Computed values

[DFT-HSE06] SrPtIn4 (Cmcm), (110) surface, 8.8 Å film (remark: doubtful: it includes the strain energy of another functional's geometry): surface energy per unit area = 0.84 J m-2
[optB86b-vdW] Pt3W (#59), (100) facet, 9.1 Å slab (remark: doubtful: it includes the strain energy of another functional's geometry): surface energy per unit area = 2.32 J m-2
[DFT-r2SCAN] GeIrSe (#4), (100) facet, 11.2 Å slab: surface energy per unit area = 0.95 J m-2
[DFT-HSE06] Ca2AuGe2 (C2/m), (010) surface, 6.6 Å film (remark: doubtful: it includes the strain energy of another functional's geometry): surface energy per unit area = 1.07 J m-2
[PET-OMat-S (machine-learned potential)] ZnTa2O6 (P42/mnm), (001) surface, 13.7 Å film: surface energy per unit area = 1.67 J m-2
[optB88-vdW] MgTi2Nb (P4/mmm), (110) surface, 7.0 Å film (remark: doubtful: it includes the strain energy of another functional's geometry): surface energy per unit area = 1.75 J m-2
[DFT-HSE06] Co3CuPt4 (#123), (110) facet, 9.5 Å slab (remark: doubtful: it includes the strain energy of another functional's geometry): surface energy per unit area = 1.69 J m-2
[DFT (LDA)] CoMgRhSi (#216), (110) facet, 8.2 Å slab (remark: doubtful: it includes the strain energy of another functional's geometry): surface energy per unit area = 1.75 J m-2
[DFT-r2SCAN] FeHf2PtSb2 (#122), (110) facet, 10.9 Å slab: surface energy per unit area = 1.76 J m-2
[DFT-PBEsol] TiSnS4 (Imma), (110) surface, 5.0 Å film: surface energy per unit area = 0.35 J m-2
[r2SCAN+rVV10] HfMnRhTi (#99), (110) facet, 6.5 Å slab (remark: doubtful): surface energy per unit area = 2.35 J m-2
[DFT-PBEsol] C3Mo2Sm2 (#12), (110) facet, 9.8 Å slab: surface energy per unit area = 1.88 J m-2
[MACE-MPA-0 (machine-learned potential)] La2AsTe (P4/mmm), (110) surface, 9.4 Å film: surface energy per unit area = 0.48 J m-2
[vdW-DF-cx] NiRu2Sc3 (#123), (110) facet, 6.7 Å slab (remark: doubtful: it includes the strain energy of another functional's geometry): surface energy per unit area = 2.20 J m-2
[DFT-HSE06] AgBa6Mg5 (#65), (010) facet, 9.0 Å slab (remark: doubtful: it includes the strain energy of another functional's geometry): surface energy per unit area = 0.47 J m-2
[r2SCAN+rVV10] MoN2W2Zr (#99), (110) facet, 8.5 Å slab: surface energy per unit area = 2.25 J m-2
[DFT-HSE06] sodium cyanamide (Na2CN2) (#12), (100) facet, 14.2 Å slab: surface energy per unit area = 0.57 J m-2
[DFT-r2SCAN] Pd2Au4In3 (C2/c), (001) surface, 7.6 Å film: surface energy per unit area = 0.81 J m-2
[DFT-r2SCAN] SC16 gallium(III) arsenide, (001) facet, 6.9 Å slab: surface energy per unit area = 0.29 J m-2 [observed: GaAs (zinc-blende, F-43m): surface energy = 0.86 J/m² ((110) face)]
[SevenNet-l3i5 (machine-learned potential)] manganese metal (Mn) (#223), (111) facet, 4.1 Å slab: surface energy per unit area = 2.83 J m-2
[DFT-HSE06] CaYRh4Sn2 (P-6m2), (11-20) surface, 6.7 Å film (remark: doubtful: it includes the strain energy of another functional's geometry): surface energy per unit area = 1.32 J m-2
[PET-OMat-S (machine-learned potential)] BaCaGaIr (#160), (11-20) facet, 4.3 Å slab: surface energy per unit area = 0.47 J m-2
[BLYP] CsSbSn (#12), (110) facet, 8.4 Å slab (remark: doubtful: it includes the strain energy of another functional's geometry): surface energy per unit area = 0.09 J m-2
[DFT-r2SCAN] As3BaMn3 (#176), (0001) facet, 4.1 Å slab (remark: doubtful): surface energy per unit area = 0.58 J m-2
[DFT (LDA)] stishovite (silicon dioxide), (100) facet, 10.5 Å slab (remark: doubtful: it includes the strain energy of another functional's geometry): surface energy per unit area = 1.67 J m-2 [observed: SiO2 (phase not stated): mean surface energy = 0.307 J/m² (silica)]
[WC] Ga2InP3 (#5), (100) facet, 17.7 Å slab (remark: doubtful: it includes the strain energy of another functional's geometry): surface energy per unit area = 0.83 J m-2
[BLYP] Ir5Ta (#65), (100) facet, 7.7 Å slab (remark: doubtful: it includes the strain energy of another functional's geometry): surface energy per unit area = 2.76 J m-2
[DFT-PBEsol] MoCo2 (P63/mmc), (10-10) surface, 4.0 Å film: surface energy per unit area = 3.09 J m-2
[r2SCAN+D3(BJ)-ATM] ordered Sr0.75Ca0.25S (#123), (110) facet, 5.9 Å slab: surface energy per unit area = 0.54 J m-2
[DFT-r2SCAN] ordered Zr0.25Ti0.75N (#139), (100) facet, 6.5 Å slab: surface energy per unit area = 1.41 J m-2
[MACE-MPA-0 (machine-learned potential)] ordered ZnS0.8Te0.2 (#82), (100) facet, 8.7 Å slab: surface energy per unit area = 0.74 J m-2
[DFT-r2SCAN] hafnium dioxide (HfO2) (#31), (100) facet, 8.5 Å slab: surface energy per unit area = 2.02 J m-2